Calculated properties

## CeCs2LaS4 in P2/m
r2SCAN+rVV10 shifted to the HSE06 gap results
long-wavelength refractive index: 2.00
high-frequency dielectric constant: 3.98
real refractive index (589 nm): 2.05
zero-frequency electronic birefringence Δn(0): 0.065
birefringence (λ = 589 nm): 0.075
Abbe number: 26

## PbLu2S4 in Pnma
r²SCAN results
C11: 86.9 GPa
C12: 33.6 GPa
C13: 45.2 GPa
C22: 130 GPa
C23: 47.8 GPa
C33: 127 GPa

## AuO8P2Pa in C2/m
r²SCAN results
EFG Vzz (Pa): 25.0 ×10²¹ V/m²
EFG asymmetry (Pa): 0.35
EFG Vzz (P): -3.50 ×10²¹ V/m²
EFG asymmetry (P): 0.36

## CCoRu2Sc in P4/mmm
r²SCAN results
D(EF): 0.40 per eV per atom

## F6Ni3O6Sb4 in I-43m
r²SCAN results
antiferromagnetic transition temperature: 167 K
mean-field critical temperature: 270 K
Weiss temperature θW: -297 K
magnon energy bandwidth: 74 meV
maximum magnon velocity v_max: 26 km/s

## Ca2CuPd3Sb4 in P-4m2
r²SCAN results
density of states at the Fermi level with spin-orbit coupling: 0.34 per eV per atom

## As2NRu2Sr2 in C2/m
r²SCAN results
C46: 4.2 GPa

## Ga2In2IrSr in Pmma
r²SCAN results
average Bader volume of Sr: 19.4 Å^3
average Bader volume of Ir: 24.3 Å^3
average Bader volume of In: 25.6 Å^3
average Bader volume of Ga: 17.6 Å^3